With r²SCAN+rVV10, we obtain for the etch step (*O)3Si(OH) + HF(g) → (*O)3SiF + H2O(g) (HF replacing OH) on OH-terminated a-SiO₂, 4.1 OH/nm² (at a site where one Si atom starts bonded to O at 1.60, O at 1.63, O at 1.64, O at 1.64 Å, 1.45 nm² cell) (remark: one patch of a glass that a learned potential made; one site of one small amorphous model; the surface is metastable, as it has a lower form) an interatomic Si-F distance in the activated complex (bond made by the reaction) of 2.02 angstrom, an interatomic O-H distance in the activated complex (bond made by the reaction) of 1.12 angstrom, a fluorine-hydrogen distance in the transition-state geometry, for the bond that breaks of 1.25 angstrom, a silicon-oxygen distance in the transition-state geometry, for the bond that breaks of 1.77 angstrom and a minimum possible magnitude of the TS imaginary frequency of 612 cm^-1.